Crystal & Space group & Method & Average volume per atom [Å3/atom] \\
\hline
Cu3In & P63/mmc & PET-OMat-S (machine-learned potential) & 14.2 \\